Simulation summary

Crystal & Symmetry & Case & Functional & Result \\
\hline
ScTaSbO6 & P42nm & - & r2SCAN & mean Bader atomic volume of scandium 8.4 Å3; mean Bader atomic volume of tantalum 9.4 Å3; mean Bader atomic volume of antimony 11.3 Å3; mean Bader atomic volume of oxygen 13.4 Å3 \\
Na4Ag2SbP & Amm2 & 121Sb Mössbauer spectrum & r2SCAN & isomer shift (IS) at the Sb site relative to InSb 1.17 mm/s; quadrupole coupling eQV_zz at the Sb site -3.41 mm/s; electric field gradient (EFG) V$_{zz}$ at antimony nuclei 7.77 ×10²¹ V/m²; EFG asymmetry parameter η at the Sb site 0.89 \\